Q: What does AMSET without the carriers' screening of phonons (r²SCAN's bands fitted to HSE06's, with spin-orbit coupling) give for Cu2GaAlSe2S2 in C2, monoclinic?
A: The Fröhlich scattering fraction for electrons in the impurity-free crystal at 900 K is 92 %, the AMSET peak σS² along the most favourable axis divided by σS² along the least favourable axis at equal n-type doping and 900 K is 1.1, the AMSET power factor at 900 K and optimal electron doping along the most favourable axis is 7.8 μW/(cm K²), the electrical conductivity at an electron concentration of 10¹⁹ cm⁻³ and 900 K (AMSET) is 111 S/cm and the electron drift mobility μ computed using AMSET at a carrier density of 10¹⁹ cm⁻³ and 900 K is 69 cm²/(V s).

Task: estimate the AMSET without the carriers' screening of phonons (r²SCAN's bands fitted to HSE06's, with spin-orbit coupling) result for Rb2CrO4 (rubidium chromium oxide) in Pnma, orthorhombic.
Answer: Fröhlich scattering fraction for electrons in the impurity-free crystal at 900 K 99 %, AMSET peak σS² along the most favourable axis divided by σS² along the least favourable axis at equal n-type doping and 900 K 2.8, AMSET power factor at 900 K and optimal electron doping along the most favourable axis 0.2 μW/(cm K²), electrical conductivity at an electron concentration of 10¹⁹ cm⁻³ and 900 K (AMSET) 0.00 S/cm and electron drift mobility μ computed using AMSET at a carrier density of 10¹⁹ cm⁻³ and 900 K 0.0 cm²/(V s)

Q: What does AMSET without the carriers' screening of phonons (r²SCAN's bands fitted to HSE06's, with spin-orbit coupling) give for SrBi2Te4 (strontium bismuth telluride) in R-3m, rhombohedral?
A: The Fröhlich scattering fraction for electrons in the impurity-free crystal at 900 K is 95 %, the AMSET peak σS² along the most favourable axis divided by σS² along the least favourable axis at equal n-type doping and 900 K is 11.2, the AMSET power factor at 900 K and optimal electron doping along the most favourable axis is 14.7 μW/(cm K²), the electrical conductivity at an electron concentration of 10¹⁹ cm⁻³ and 900 K (AMSET) is 144 S/cm and the electron drift mobility μ computed using AMSET at a carrier density of 10¹⁹ cm⁻³ and 900 K is 39 cm²/(V s).

Q: What does AMSET without the carriers' screening of phonons (r²SCAN's bands fitted to HSE06's, with spin-orbit coupling) give for CsYZnTe3 (cesium yttrium zinc telluride) in Cmcm, orthorhombic?
A: The Fröhlich scattering fraction for electrons in the impurity-free crystal at 900 K is 98 %, the AMSET peak σS² along the most favourable axis divided by σS² along the least favourable axis at equal n-type doping and 900 K is 419.0, the AMSET power factor at 900 K and optimal electron doping along the most favourable axis is 15.9 μW/(cm K²), the electrical conductivity at an electron concentration of 10¹⁹ cm⁻³ and 900 K (AMSET) is 10 S/cm and the electron drift mobility μ computed using AMSET at a carrier density of 10¹⁹ cm⁻³ and 900 K is 6 cm²/(V s).

Task: estimate the AMSET without the carriers' screening of phonons (r²SCAN's bands fitted to HSE06's, with spin-orbit coupling) result for YAgTe2 (yttrium silver telluride) in P-421m, tetragonal.
Answer: Fröhlich scattering fraction for electrons in the impurity-free crystal at 900 K 98 %, AMSET peak σS² along the most favourable axis divided by σS² along the least favourable axis at equal n-type doping and 900 K 2.3, AMSET power factor at 900 K and optimal electron doping along the most favourable axis 35.6 μW/(cm K²), electrical conductivity at an electron concentration of 10¹⁹ cm⁻³ and 900 K (AMSET) 16 S/cm and electron drift mobility μ computed using AMSET at a carrier density of 10¹⁹ cm⁻³ and 900 K 10 cm²/(V s)

Q: What does AMSET without the carriers' screening of phonons (r²SCAN's bands fitted to HSE06's, with spin-orbit coupling) give for YBi3S6 in P21/m?
A: The Fröhlich scattering fraction for electrons in the impurity-free crystal at 900 K is 87 %, the AMSET peak σS² along the most favourable axis divided by σS² along the least favourable axis at equal n-type doping and 900 K is 11.9, the AMSET power factor at 900 K and optimal electron doping along the most favourable axis is 4.0 μW/(cm K²), the electrical conductivity at an electron concentration of 10¹⁹ cm⁻³ and 900 K (AMSET) is 4 S/cm and the electron drift mobility μ computed using AMSET at a carrier density of 10¹⁹ cm⁻³ and 900 K is 2 cm²/(V s).

Q: What does AMSET without the carriers' screening of phonons (r²SCAN's bands fitted to HSE06's, with spin-orbit coupling) give for BaLa2O4 (barium lanthanum oxide) in Pnma, orthorhombic?
A: The Fröhlich scattering fraction for electrons in the impurity-free crystal at 900 K is 99 %, the AMSET peak σS² along the most favourable axis divided by σS² along the least favourable axis at equal n-type doping and 900 K is 3.8, the AMSET power factor at 900 K and optimal electron doping along the most favourable axis is 2.9 μW/(cm K²), the electrical conductivity at an electron concentration of 10¹⁹ cm⁻³ and 900 K (AMSET) is 4 S/cm and the electron drift mobility μ computed using AMSET at a carrier density of 10¹⁹ cm⁻³ and 900 K is 2 cm²/(V s).

Task: estimate the AMSET without the carriers' screening of phonons (r²SCAN's bands fitted to HSE06's, with spin-orbit coupling) result for MgZn4Se5 (magnesium zinc selenide) in P3m1, trigonal.
Answer: Fröhlich scattering fraction for electrons in the impurity-free crystal at 900 K 95 %, AMSET peak σS² along the most favourable axis divided by σS² along the least favourable axis at equal n-type doping and 900 K 2.9, AMSET power factor at 900 K and optimal electron doping along the most favourable axis 5.0 μW/(cm K²), electrical conductivity at an electron concentration of 10¹⁹ cm⁻³ and 900 K (AMSET) 85 S/cm and electron drift mobility μ computed using AMSET at a carrier density of 10¹⁹ cm⁻³ and 900 K 53 cm²/(V s)